{"formula": "LiSr₂Pt₄Si₃", "sg": "P-4m2", "xc": "r2SCAN", "CIELAB lightness L*": 76, "a* value": 1, "color parameter b*": 5, "CIE 1976 a,b chroma": 5}